At the r²SCAN+rVV10 level, Ni2InSb3 in P3, trigonal shows a theoretical bandgap energy of 0.0 eV.
At the DFT (r2SCAN) level, Hf3B in Pmc2_1, orthorhombic shows an atomic volume of 18 Å³/atom.
According to r²SCAN+rVV10, Cu3Nb2N3S in P2_1, monoclinic has a formation energy from the elements of -0.7 eV/atom.
At the r²SCAN+rVV10 level, CrThO5 in Pbcn, orthorhombic (spin-unpolarized) shows a theoretical bandgap energy of 2.5 eV.
At the r²SCAN+rVV10 level, Hf2MoO7 in Cc, monoclinic shows a theoretical smallest valence-to-conduction band separation at the same k-point of 2.52 eV.
At the DFT (r2SCAN) level, ThCuAsSe in Pnma, orthorhombic shows a magnetization M of 0.0 μ_B/atom.
At the DFT (r2SCAN) level, Ti4Ge2N7 in R-3m, rhombohedral shows a magnetization M of 0.0 μ_B/atom.
At the DFT (r2SCAN) level, Sc7Ni3P3S5 in R3m, rhombohedral shows a crystal density of 4.06 g/cc, an energy relative to competing phases of 124 meV atom⁻¹, a crystal binding energy relative to isolated atoms of 5.34 eV/atom and a DOS at the Fermi level of 0.28 per eV per atom.
At the DFT (r2SCAN) level, a (110)-oriented surface of RuCuZn2 in Cmcm, orthorhombic shows a surface energy σ of 1.6 J/m².
According to DFT (r2SCAN), perovskite calcium manganite in Pnma, orthorhombic has an atomic volume of 10 Å³/atom.
According to r²SCAN+U, Li2CuFeO4 in P2/c, monoclinic has a largest site-resolved magnetic moment of 3.23 μB, a magnetization of 0.00 T and a magnetic energy difference ΔE = E_other − EFM (lowest-energy other order) of -14 meV per magnetic atom.
At the r²SCAN+rVV10 level, PtAlCrSe4 in P3m1 (remark: the magnetic order is undecided) shows a magnetization M of 0.1 μ_B/atom.
According to DFT (r2SCAN), K3Mn5Al2Ge2O18 in P1 has a magnetization M of 0.0 μ_B/atom.
According to r²SCAN+rVV10, ScAg3GaBi3 in P6_3/mmc, hexagonal has a formation energy from the elements of 0.0 eV/atom.
At the r²SCAN+rVV10 level, AgBiHg4S3 in P-43m, cubic shows an atomic volume of 28 Å³/atom.
According to DFT (r2SCAN), Li5N in Pmmm has a formation energy from the elements of -0.3 eV/atom.